Calculated properties

Q: What does hybrid DFT (HSE06) give for Bi2Pt2HfMg (space group Fdd2)?
A: The calculated energy gap between occupied and unoccupied states is 0.059 eV.

Q: What does hybrid DFT (HSE06) give for a N-on-O substitution in Be2FrBO3F2 (space group R32) (1 in 12)?
A: The calculated energy gap between occupied and unoccupied states is 3.766 eV, the total spin moment per cell is 1 Bohr magnetons and the largest local magnetic moment (spin contribution) is 0.573 Bohr magnetons.

Task: estimate the B3PW91 result for As substituting for Te (next to 2 Mg and 2 Zn) in MgZn3S2Te2 (space group Pm) (12.5% As).
Answer: calculated energy gap between occupied and unoccupied states 0.000 eV

Task: estimate the hybrid DFT (HSE06) result for a neutral Hg vacancy defect (site 1 of 4) in Hg2BeTe3 (space group P3m1) (36-atom cell).
Answer: calculated energy gap between occupied and unoccupied states 0.000 eV and largest local magnetic moment (spin contribution) 0.039 Bohr magnetons

Task: estimate the hybrid DFT (HSE06) result for a Cu-on-Ni substitution in NiMgO2 (space group Pmmm) (1 in 8).
Answer: calculated energy gap between occupied and unoccupied states 2.463 eV, total spin moment per cell 1 Bohr magnetons and largest local magnetic moment (spin contribution) 1.689 Bohr magnetons

Task: estimate the rev-vdW-DF2 result for GeTe2 (germanium ditelluride) (space group I-4).
Answer: calculated energy gap between occupied and unoccupied states 0.000 eV

Task: estimate the r2SCAN+D3(BJ) result for a neutral Cd-on-Te antisite (site 3 of 3) in Zn6Cd2S5Te3 (space group P3m1) (48-atom cell).
Answer: calculated energy gap between occupied and unoccupied states 0.191 eV

Task: estimate the r2SCAN0 result for a neutral S vacancy defect (next to 4 Sc) in CuSc5S8 (space group F-43m) (28-atom cell).
Answer: calculated energy gap between occupied and unoccupied states 1.625 eV, total spin moment per cell 0.000 Bohr magnetons and largest local magnetic moment (spin contribution) 0.000 Bohr magnetons

Q: What does DFT (r2SCAN) give for a neutral In vacancy defect in ordered InAs0.25Sb0.75 (space group I-42m) (32-atom cell)?
A: The calculated energy gap between occupied and unoccupied states is 0.000 eV.

Task: estimate the rev-vdW-DF2 result for a P-on-S substitution (site 2 of 6) in ordered WS1.5Te0.5 (space group P3m1) (1 in 18).
Answer: calculated energy gap between occupied and unoccupied states 0.000 eV

Task: estimate the hybrid DFT (HSE06) result for a Mn-on-Si substitution in gamma-magnesium orthosilicate (1 in 8).
Answer: calculated energy gap between occupied and unoccupied states 2.333 eV, total spin moment per cell 3 Bohr magnetons and largest local magnetic moment (spin contribution) 2.785 Bohr magnetons

Q: What does DFT-PBEsol give for a Tl-on-Cd substitution in stannite CCdTS (1 in 4)?
A: The calculated energy gap between occupied and unoccupied states is 0.000 eV.